When MnV5Cl12 [C2/m] is calculated with r2SCAN+U+rVV10 shifted to the HSE06 gap, the long-wavelength refractive index is 1.87, the optical dielectric constant is 3.51, the n(589 nm) is 1.91, the optical anisotropy Δn in the long-wavelength limit is 0.076, the birefringence (λ = 589 nm) is 0.088 and the ν_d is 35.

When Zn3WN4 [I-42m] is calculated with r2SCAN shifted to the HSE06 gap, the long-wavelength refractive index is 2.49, the optical dielectric constant is 6.20, the n(589 nm) is 2.60, the optical anisotropy Δn in the long-wavelength limit is 0.014, the birefringence (λ = 589 nm) is 0.020 and the ν_d is 18.

We ran r2SCAN+U shifted to the HSE06 gap on PbMnIrO6 [P-31c] and found that its long-wavelength refractive index is 3.22, its optical dielectric constant is 10.4, its n(589 nm) is 2.28, its optical anisotropy Δn in the long-wavelength limit is 0.079, its birefringence (λ = 589 nm) is 1.390 and its photon energy hν at the 1 per micron onset of direct absorption is 1.03 eV.

When Na8OBr3Cl3 [R-3m] is calculated with r2SCAN+rVV10 shifted to the HSE06 gap, the long-wavelength refractive index is 1.57, the optical dielectric constant is 2.47, the n(589 nm) is 1.59, the optical anisotropy Δn in the long-wavelength limit is 0.004, the birefringence (λ = 589 nm) is 0.005 and the ν_d is 37.

When Nb3Ni5Sb5 [C2] is calculated with r2SCAN shifted to the HSE06 gap, the long-wavelength refractive index is 4.42, the optical dielectric constant is 19.5, the n(589 nm) is 4.65, the optical anisotropy Δn in the long-wavelength limit is 0.058, the birefringence (λ = 589 nm) is 0.275 and the photon energy hν at the 1 per micron onset of direct absorption is 1.18 eV.

When C6H6BiCl4N3 [P-1] is calculated with r2SCAN+rVV10 shifted to the HSE06 gap, the long-wavelength refractive index is 1.90, the optical dielectric constant is 3.60, the n(589 nm) is 1.96, the optical anisotropy Δn in the long-wavelength limit is 0.258, the birefringence (λ = 589 nm) is 0.296 and the ν_d is 19.

We ran r2SCAN shifted to the HSE06 gap on VAsO4 [P2_1/c] and found that its long-wavelength refractive index is 1.96, its optical dielectric constant is 3.83, its n(589 nm) is 2.02, its optical anisotropy Δn in the long-wavelength limit is 0.113, its birefringence (λ = 589 nm) is 0.139 and its ν_d is 15.

We ran r2SCAN+rVV10 shifted to the HSE06 gap on Fr3MgH5 [I4/mcm] and found that its long-wavelength refractive index is 1.79, its optical dielectric constant is 3.20, its n(589 nm) is 1.84, its optical anisotropy Δn in the long-wavelength limit is 0.007, its birefringence (λ = 589 nm) is 0.010 and its ν_d is 19.

When RbSr2RuO5 [Immm] is calculated with r2SCAN shifted to the HSE06 gap, the long-wavelength refractive index is 2.17, the optical dielectric constant is 4.73, the n(589 nm) is 2.34, the optical anisotropy Δn in the long-wavelength limit is 0.159, the birefringence (λ = 589 nm) is 0.287 and the ν_d is 6.7.

We ran r2SCAN+rVV10 shifted to the HSE06 gap on mercurous fluoride (HgF) [I4/mmm] and found that its long-wavelength refractive index is 2.14, its optical dielectric constant is 4.60, its n(589 nm) is 2.24, its optical anisotropy Δn in the long-wavelength limit is 0.376, its birefringence (λ = 589 nm) is 0.459 and its photon energy hν at the 1 per micron onset of direct absorption is 3.64 eV.

We ran r2SCAN+rVV10 shifted to the HSE06 gap on C28H46Li2N4 [P-1] and found that its long-wavelength refractive index is 1.80, its optical dielectric constant is 3.25, its n(589 nm) is 2.08, its optical anisotropy Δn in the long-wavelength limit is 0.323, its birefringence (λ = 589 nm) is 1.020 and its photon energy hν at the 1 per micron onset of direct absorption is 1.22 eV.

When Rb2HgCdBr6 [C2/m] is calculated with r2SCAN+rVV10 shifted to the HSE06 gap, the long-wavelength refractive index is 2.01, the optical dielectric constant is 4.04, the n(589 nm) is 2.18, the optical anisotropy Δn in the long-wavelength limit is 0.078, the birefringence (λ = 589 nm) is 0.102 and the photon energy hν at the 1 per micron onset of direct absorption is 2.40 eV.